Computed values

When thorium diantimonide in P4/nmm, no. 129 is calculated with r2SCAN+rVV10, the formation energy per atom is -0.93 eV atom⁻¹. We ran r2SCAN+rVV10 on NaLi3I4 in P21 and found that its formation energy per atom is -1.36 eV atom⁻¹. When rock-salt BaS in Fm-3m is calculated with DFT (r2SCAN), the formation energy per atom is -2.43 eV atom⁻¹. Experiment gives it a formation enthalpy of -111.2 kcal/mol (291 K). We ran hybrid DFT (HSE06) on Zn<sub>2</sub>AsN<sub>3</sub> in Cmc2<sub>1</sub>, no. 36 and found that its formation energy per atom is -0.02 eV atom⁻¹. We ran DFT (r2SCAN) on ScNbB<sub>4</sub> (scandium niobium boride) in Pmmm, no. 47 and found that its formation energy per atom is -0.94 eV atom⁻¹. We ran r2SCAN+rVV10 on Mg<sub>2</sub>P<sub>2</sub>Se<sub>6</sub> in P-31m, no. 162 and found that its formation energy per atom is -0.73 eV atom⁻¹. We ran r2SCAN+rVV10 on sodium tetrafluoroaluminate in Cmcm, no. 63 and found that its formation energy per atom is -3.64 eV atom⁻¹. When Sr<sub>2</sub>C<sub>2</sub>I in C2/m, no. 12 is calculated with DFT (r2SCAN), the formation energy per atom is -0.76 eV atom⁻¹. When Ba<sub>2</sub>NF in Pmmn, no. 59 is calculated with DFT (r2SCAN), the formation energy per atom is -1.95 eV atom⁻¹. We ran DFT (r2SCAN) on Ga2O3 in Cc and found that its formation energy per atom is -2.06 eV atom⁻¹. As measured, Ga2O3 (C2/m) has a formation enthalpy of -1089 kJ/mol (298.15 K). When BaCaAs (barium calcium arsenide) in I4/mmm, no. 139 is calculated with DFT (PBEsol), the formation energy per atom is -0.99 eV atom⁻¹. We ran r2SCAN+rVV10 on mitrofanovite Pt<sub>3</sub>Te<sub>4</sub> and found that its formation energy per atom is -0.41 eV atom⁻¹. When PbTa<sub>2</sub>Se<sub>4</sub> (lead tantalum selenide) in R3m, no. 160 is calculated with DFT (r2SCAN), the formation energy per atom is -0.84 eV atom⁻¹. When BiPtTe in P213 is calculated with r2SCAN+rVV10, the formation energy per atom is -0.37 eV atom⁻¹. When PbSnF<sub>6</sub> (lead tin fluoride) in R-3, no. 148 is calculated with DFT (r2SCAN), the formation energy per atom is -2.69 eV atom⁻¹. We ran r2SCAN+rVV10 on Tl<sub>4</sub>BaI<sub>6</sub> (thallium barium iodide) in P4/mmm, no. 123 and found that its formation energy per atom is -1.06 eV atom⁻¹.